First-principles data

Formula	Symmetry	Case	observed	Method	Remark	Theoretical electronic band gap [eV]
trigonal YSc₂N₃	P-3m1, No. 164	uniaxially strained by +2% along [0001]	-	PW91	-	0.00
rhombohedral B₂NP	R3m, No. 160	ε_biax = +2% in the (0001) plane	-	GW (G0W0@PBE)	-	1.54
Zr2HfSiO8	I-4m2	-	-	revPBE	-	4.18
NiZnGa4	C2/m	-2.25% biaxial strain in the (001) plane, other dimensions held	-	PBEsol	-	0.00
trigonal ordered Hg₀.₂₅Zn₀.₇₅S	P3m1, No. 156	under biaxial strain of +2% in the (10-10) plane, other dimensions fixed	-	LDA	-	0.52
trigonal Cd₃Zn₃S₅Se	P3m1, No. 156	uniaxially strained by +1% along [11-20]	-	HSE06@PBE	-	2.19
tetragonal MgTaNbO₆	P4₂nm, No. 102	ε_biax = +0.75% in the (001) plane	-	mBJ	-	3.41
trigonal ordered SnS₁.₅Se₀.₅	P3m1, No. 156	-	-	HSE06@PBE	-	1.18
cubic ordered Si₀.₆₂₅Ge₀.₃₇₅	P-43m, No. 215	under biaxial strain of +2.4% in the (111) plane, other dimensions fixed	-	PBE0@PBE	doubtful: the k-points may have missed a band edge, or a crossing of bands	1.59
CsGeI2Br	Pmmm	at 2 GPa	-	HSEsol	-	1.86
ZnIn2SiO6	P-6m2	-	-	LDA	-	0.00
monoclinic BiP₆	C2/m, No. 12	-	-	LDA	-	0.00
hexagonal IrAl₃	P-6m2, No. 187	-	-	WC	-	0.00
trigonal ordered In₀.₅Al₀.₅N	P3m1, No. 156	-	In0.5Al0.5N (alloy, wurtzite, P63mc): optical gap 2.56 eV (film, sputtered on sapphire, degenerate n-type 10^20-10^21 cm-3, Burstein-Moss shifted)	r2SCAN	-	1.38
monoclinic CdIn₂SnSb₄	Cm, No. 8	-	-	LDA	-	0.00
monoclinic silica	C2, No. 5	-	SiO2 (phase not stated): band gap 9.0 eV (300 K)	r2SCAN	-	6.45